transition-state theory with Eckart tunneling on PW6B95-D3(BJ)//ωB97X-D3(BJ) gives the gas-phase protolysis Sc(MeCp)3 + CH3OH → Sc(CH3O)(MeCp)2 + MeCpH (MeCpH: 1-methylcyclopentadiene) (remark: the same calculation in ωB97M-V missed its lab check on rates; overstated, as the saddle lies below the reactants) a log₁₀ of the second-order rate constant (cm³ molecule⁻¹ s⁻¹) in the infinite-pressure limit at 100 °C of -13.0, a log₁₀ of the second-order rate constant (cm³ molecule⁻¹ s⁻¹) in the infinite-pressure limit at 200 °C of -13.3, a log₁₀ of the second-order rate constant (cm³ molecule⁻¹ s⁻¹) in the infinite-pressure limit at 300 °C of -13.5 and a log₁₀ of the second-order rate constant (cm³ molecule⁻¹ s⁻¹) in the infinite-pressure limit at 400 °C of -13.6.
RPBE on rescaled r2SCAN geometries gives cleavage through a sheet of Nb on Mo sites in the (100) plane of Mo [Im-3m] (2.52 Nb per nm² or 1 per 4 primitive cells of the plane, neutral cell, cut between atomic planes 1.58 Å apart) (remark: the same calculation in r2SCAN missed its lab check; may be of another magnetic state) a segregation energy per Nb atom from the bulk to the relaxed fracture surface (negative for an embrittler) of -0.07 eV and a relative change in relaxed cleavage energy compared with the pristine crystal of -0.5 %.